DFT results

When monoclinic Pd48AsP15 (Cm, monoclinic) is calculated with r²SCAN, the enthalpy of formation is -0.5 eV/atom.
When 1T-platinum disulfide (P-3m1, trigonal) is calculated with r²SCAN, the enthalpy of formation is -0.5 eV/atom. In the lab, it shows a formation enthalpy of -108.8 kJ/mol, or -0.3759 eV/atom.
We ran optB86b-vdW on monoclinic Al15BiAs16S48 (Cm, monoclinic) and found that its enthalpy of formation is -0.6 eV/atom.
We ran r²SCAN on rhombohedral Co7Mn2Dy3 (R-3m, rhombohedral) and found that its enthalpy of formation is -0.2 eV/atom.
When tetragonal Cu2RuY3 (P4/mmm, tetragonal) is calculated with r²SCAN, the enthalpy of formation is -0.3 eV/atom.
We ran r²SCAN on orthorhombic MgDyRbSe3 (Cmcm, orthorhombic) and found that its enthalpy of formation is -1.8 eV/atom.
When hexagonal Tb5Ge3C (P6_3/mcm, hexagonal) is calculated with r²SCAN, the enthalpy of formation is -0.9 eV/atom.
We ran HSE on CdGaSbTe (R3m) and found that its enthalpy of formation is -0.4 eV/atom.
When tetragonal Zn4Mg8Ba (I4/mmm, tetragonal) is calculated with r²SCAN, the enthalpy of formation is -0.1 eV/atom.
When monoclinic InSb2S4I (C2/m, monoclinic) is calculated with HSE06+D3, the enthalpy of formation is -0.4 eV/atom.
We ran r²SCAN on Zn17FeW18N36 (C2/m) and found that its enthalpy of formation is -0.4 eV/atom.
When antiperovskite SnBa3O (Pm-3m, cubic) is calculated with r²SCAN+rVV10, the enthalpy of formation is -1.7 eV/atom.
We ran r²SCAN on orthorhombic Ni4CoLa (Cmmm, orthorhombic) and found that its enthalpy of formation is -0.2 eV/atom. Measurements on Ni4CoLa (CaCu5 type, P6/mmm) find a formation enthalpy of -147.3 kJ/mol (298 K).
We ran r²SCAN+rVV10 on NiAs-type CoSb (P63/mmc) and found that its enthalpy of formation is 0.0 eV/atom. As measured, it has a formation enthalpy of -41.8 kJ/mol (hexagonal, 298 K).
When tetragonal Bi2ZnCa (I4/mmm, tetragonal) is calculated with r²SCAN, the enthalpy of formation is -0.5 eV/atom.
We ran r²SCAN+rVV10 on orthorhombic TlRb5Se4 (Pmmn, orthorhombic) and found that its enthalpy of formation is -1.1 eV/atom.
We ran r²SCAN on ZrReSi (P-62m) and found that its enthalpy of formation is -0.8 eV/atom.
We ran r²SCAN+rVV10 on rhombohedral HoLiS2 (R-3m, rhombohedral) and found that its enthalpy of formation is -2.1 eV/atom.
When CuNi7S16 (R-3) is calculated with r²SCAN, the enthalpy of formation is -0.4 eV/atom.
We ran HSE on tetragonal BeCd4Se5 (I-4, tetragonal) and found that its enthalpy of formation is -0.8 eV/atom.
When rhombohedral Ni15Tb2Li2 (R-3m, rhombohedral) is calculated with r²SCAN, the enthalpy of formation is -0.2 eV/atom.
When orthorhombic zinc tin nitride (Pna2_1, orthorhombic) is calculated with r²SCAN+rVV10, the enthalpy of formation is -0.1 eV/atom.
When tetragonal Al7CuSr2 (P-4m2, tetragonal) is calculated with r²SCAN+rVV10, the enthalpy of formation is -0.2 eV/atom.
When tetragonal In2MgCu2S5 (I-42d, tetragonal) is calculated with r²SCAN, the enthalpy of formation is -0.8 eV/atom.